{"formula": "MgPb3", "sg": "Pm-3m", "xc": "DFT (r2SCAN)", "net spin moment [Bohr magnetons per atom]": 0.00}
{"formula": "Li2AuIn2 intermetallic", "sg": "I4_1/amd, No. 141", "xc": "DFT (r2SCAN)", "theoretical density [g/cc]": 7.03, "energy relative to the most stable decomposition products [meV atom⁻¹]": 35, "E_coh per atom [eV atom⁻¹]": 2.69, "DOS at the Fermi level [per eV per atom]": 0.37}
{"formula": "KZrSnF7 (potassium zirconium tin fluoride)", "sg": "Cmcm, No. 63", "xc": "r2SCAN+rVV10", "remark": "without LO-TO splitting", "top zone-centre optical mode [1/cm]": 577}
{"formula": "HfZrO4", "sg": "I-4m2", "xc": "DFT (r2SCAN)", "theoretical density [g/cc]": 6.51, "energy relative to the most stable decomposition products [meV atom⁻¹]": 41, "E_coh per atom [eV atom⁻¹]": 7.63}
{"formula": "ordered Mg0.5Zn0.5Te0.25Se0.75", "sg": "Amm2, No. 38", "xc": "perturbation theory for the dielectric response (r2SCAN)", "high-frequency relative permittivity used in polaron modelling": 5.53}
{"formula": "YCuSn", "sg": "P63mc", "xc": "DFT (r2SCAN)", "theoretical density [g/cc]": 6.98, "energy relative to the most stable decomposition products [meV atom⁻¹]": -73, "DOS at the Fermi level [per eV per atom]": 0.12}
{"formula": "RbScPb intermetallic", "sg": "P4/nmm, No. 129", "xc": "hybrid DFT (HSE06)", "calculated minimum direct band gap [eV]": 1.14}
{"formula": "Be3ZnI4Br4", "sg": "C2, No. 5", "xc": "r2SCAN+rVV10", "conduction-band effective mass [m0]": 1.66}